DFT results

amorphous GeSe2, reaction Ge-Se + H2 → Ge-H + H-Se of one molecule with one Ge-Se bond, at one 2.37 Å bond picked as typical, with the attacked Ge bonded to 4 Se, and the leaving Se to 2 Ge at an angle of 98° to the bond / transition-state theory on r2SCAN+rVV10 (remark: not checked against measurements; a learned potential made the glass; other bonds change too; no tunnelling or back reaction) / log10 prefactor (s⁻¹, incl. ZPE term, 25 °C): 10.5 / log10 prefactor (s⁻¹, incl. ZPE term, 400 °C): 10.4 / log10 prefactor (s⁻¹, incl. ZPE term, 900 °C): 10.3